{"compound": "MoGeSi", "space_group": "I4mm", "system": "-1.5% uniaxial strain along [001]", "method": "DFT-LDA", "V/N [Å^3/atom]": 13.7}
{"compound": "GeSSe", "space_group": "P3m1", "method": "DFT-LDA", "minimum optical phonon frequency ω_min at the Γ point (imaginary modes negative) [1/cm]": 130.7}
{"compound": "PdNi3", "space_group": "P4/mmm", "method": "PET-OMat-S (machine-learned potential)", "minimum optical phonon frequency ω_min at the Γ point (imaginary modes negative) [1/cm]": 121.4}
{"compound": "CSi7", "space_group": "Amm2", "system": "+1% uniaxial deformation along [010], cell otherwise fixed", "method": "AM05", "near-Fermi-level density of states (DOS, window half-width ≈ 0.2 eV) [states/eV per atom]": 0.105}
{"compound": "rock-salt TaC", "space_group": "Fm-3m", "system": "-3% uniaxial strain along [111], other dimensions held", "method": "LAK", "near-Fermi-level density of states (DOS, window half-width ≈ 0.2 eV) [states/eV per atom]": 0.278, "average band velocity magnitude at EF [10⁵ m/s]": 10.59}
{"compound": "IrMn", "space_group": "P4/mmm", "method": "GGA-PBEsol", "magnetic moment [μB per atom]": 0.00}
{"compound": "WS2", "system": "sheet", "method": "GFN1-xTB (tight binding)", "electron effective mass [m₀]": 0.39}
{"compound": "hexagonal BN", "system": "-1.2% biaxial strain parallel to (0001)", "method": "rev-vdW-DF2", "remark": "doubtful", "hole effective mass mh* harmonically averaged over directions [m₀]": 0.923}